- anatase titanium dioxide, -2% isotropic strain within the (001) plane: PBEsol lattice strain perpendicular to the (001) planes 3.316 %
- Ni2TaMg (P4/mmm): SevenNet-l3i5 (machine-learned potential) second-order elastic constant C44 35.36 GPa, Poisson's ratio from the Hill-averaged bulk and shear moduli 0.347, isotropic aggregate V_P 4.058 km s⁻¹, polycrystalline transverse sound velocity 1.962 km s⁻¹, θ_D from the mean sound velocity 266.7 K
- ZnIr3La4 (Pmm2), +3% strain applied along the [100] axis: PBEsol electronic density of states near the Fermi level (within about 0.2 eV) 0.651 states/eV per atom, strain energy 3.825 meV per atom, applied uniaxial stress (σ > 0 for tension) 1.700 GPa
- C16H12N2O8PtS4 (P-1), external pressure of 6 GPa: HSE06+D3(BJ) (remark: doubtful: the cell isn't fully relaxed) theoretical bandgap 1.88 eV
- C7H9NO2S (P1), external pressure of 2 GPa: r²SCAN+D3(BJ) (remark: without LO-TO splitting) highest optical phonon frequency at Γ 3525 1/cm
- Sc2O3 (scandia) (C2/m), sheared by +2.4% between the [001] and [010] axes: SOGGA11 directionally averaged hole effective mass (harmonic mean) 2.718 m_0
- Sc2SbTe (Pmmn): PBEsol θ_D from the mean sound velocity 304.4 K
- ZrNi2Si2 (I4/mmm), +2% biaxial strain in the (001) plane, other dimensions held: rVV10 electronic density of states near the Fermi level (within about 0.2 eV) 0.563 states/eV per atom